First-principles data

- Ir8Rh2Co (space group C2/m), (001) surface, 11.6 Å film: DFT (PBEsol) density of states within about 0.2 eV of the Fermi level 1.291 states/eV per atom, spin polarisation near the Fermi level 3.14 %, largest spin moment on one atom 1.077 μB
- WMo3Se3Te5 (space group P1), Sb substituting for Te (site 2 of 5), 1 in 10: vdW-DF3-opt2 substitution energy 0.97 eV